formula	space group	theory	polycrystalline shear wave velocity [km s⁻¹]	Debye temperature from elastic constants [K]
Zn3Mg2S4Se	Imm2, no. 44	PBEsol	2.630	317.8
Mo2Ru3Ni	P-6m2	HSE06	3.122	433.2
BeHgS2	Cm, no. 8	PBEsol	2.326	291.0
Zn2K3RbSe4	Cm, no. 8	MACE-MPA-0+D3(BJ) (machine-learned potential)	1.543	167.5
Ag2PbGeS2Se2	C2	r2SCAN	1.461	167.9
Zn4AsPN6	Cm, no. 8	PET-OMAD-S (machine-learned potential)	3.901	582.4
BiSn3Cd3As2Sb3	Cm, no. 8	PET-OMAD-S (machine-learned potential)	1.480	155.5
calcium metaniobate	C2/m, no. 12	HSE06	3.495	483.7
WMoPt2	Pmmm	r2SCAN	2.900	388.2
Ca4RbKCs2Sb4	I4mm, no. 107	optB88-vdW	1.601	153.5
Ag4Rb2Fr2TeSe3	Cm, no. 8	PBEsol	1.609	168.6
K2RbGd3S6	C2/m, no. 12	PBEsol	2.513	279.8
AlGaCuZr	Pmmm, no. 47	HSE06	3.412	444.4
Be4Ra2As3P	Amm2, no. 38	PET-MAD-S 1.6 (machine-learned potential)	2.475	298.0
Al2Li2TeSe3	C2, no. 5	PET-OMAD-S (machine-learned potential)	2.054	235.7
Pt2TaMg	P4/mmm, no. 123	HSE06	2.528	333.6
alpha-IrV	Cmmm, no. 65	PBEsol	2.924	410.3
Zn3PdNi2Sc6	Cmmm, no. 65	MACE-MPA-0 (machine-learned potential)	2.780	354.0
MgZnSn2O6	Imm2	MACE-MPA-0 (machine-learned potential)	2.452	316.3
CuAuCdSiTe4	I-4	PBEsol	1.727	188.7
Pb4K3CsO6	R3, no. 146	MACE-MPA-0 (machine-learned potential)	1.375	155.5
K3H3BrCl2I3	P1, no. 1	PBEsol	1.031	103.7
GaAl5Ni2Ru4	I4/mmm, no. 139	PBEsol	3.684	522.4
ordered Sr1.75Ca0.25As	C2/m, no. 12	PBEsol	2.433	255.0